Calculated properties

With MS0, we obtain for the (11-20) face of BaNiCu2 in R3m, no. 160 (film 6.3 angstroms in thickness) an E_vac − EF of 2.9 eV.
With DFT (LDA), we obtain for the (11-20) face of MgCuS2 in P3m1, no. 156 (film 5.7 angstroms in thickness) an E_vac − EF of 5.7 eV.
With BLYP, we obtain for the (110) face of Pd2In in C2/m, no. 12 (film 3.7 angstroms in thickness) an E_vac − EF of 3.9 eV.
With MVS, we obtain for the (100) face of BaMg2Si2 in I4/mmm, no. 139 (film 9.2 angstroms in thickness) an E_vac − EF of 2.9 eV.
Calculations on a (110)-oriented film of MgTaPt2 (thickness of about 12 Å, with substitution of the outermost Mg by Cd) with hybrid DFT (HSE06) yield an E_vac − EF of 4.6 eV.
Calculations on the (100) face of SrMg2AuGa in I4mm, no. 107 (film 8.9 angstroms in thickness) with HSEsol yield an E_vac − EF of 3.4 eV.
As measured, VO2 (P21/c) has a work function of 4.81 eV. Calculations on the (100) surface of paramontroseite VO2 in Pnma (9.3 Å film) with WC yield an E_vac − EF of 5.6 eV.
With hybrid DFT (HSE06), we obtain for the (110) face of TaZn8 in I4/mmm, no. 139 (film 11.6 angstroms in thickness) an E_vac − EF of 4.2 eV.
With DFT-PBEsol, we obtain for a (001)-oriented film of Ti2Rh3 (thickness of about 8 Å, with substitution of the outermost Rh by Ir) an E_vac − EF of 4.8 eV.
With HISS, we obtain for the (11-20) surface of Co3Al4 in R3m (6.8 Å film) (remark: doubtful) an E_vac − EF of 4.2 eV.
Calculations on the (10-10) face of CaPd2Sn in P63/mmc, no. 194 (film 7.9 angstroms in thickness) with HSE12 yield an E_vac − EF of 3.4 eV.
With DFT (r2SCAN), we obtain for a (100) film of FeCo2Pt (about 7 Å thick, with Cu for the outermost Fe) an E_vac − EF of 4.7 eV.